Simulation summary

At the LDA level, the (11-20) facet of InAl3P2Sb2 in R3m (10.5 Å thin film) (remark: doubtful: it includes the strain energy of another functional's geometry) shows a surface energy σ of 0.7 J m-2.
According to PBEsol+D3(BJ), the (100) facet of Ag2SbF8 in C2/m (10.0 Å thin film) has a work function of 6.9 eV.
According to r2SCAN, the (100) facet of NaO2Cl in C2/c (11.6 Å thin film) has a VBM depth below vacuum of 5.5 eV.
According to CAM-B3LYP, Ag substituting for Ge in K2MnGeF6 in R-3 (1 in 4) (remark: doubtful: the cell's symmetry or starting geometry may have kept it from a lower structure) has a computed ε(lowest unoccupied) − ε(highest occupied) of 0.000 eV.
According to r2SCAN+rVV10, the (0001) surface of CrRh2 in P63/mmc (6.4 Å film) has a surface energy σ of 1.9 J m-2.
According to r2SCAN, the (110) surface of Ru4CoAl5 in P4/mmm (4.2 Å film) has a net magnetization of 0.4 μ_B/atom.
At the PET-OMat-S (machine-learned potential) level, Co substituting for Ni (12-fold site) in LaNi6Cu6 in C2/m (1 in 12) shows a substitution energy E_sub of 0.5 eV.
At the AM05 level, a phosphorus dopant on a nitrogen site (5-fold site) in Nb4N5 in I4/m (1 of 20 replaced) shows a DOS within ~0.4 eV of EF of 0.264 states/eV per atom.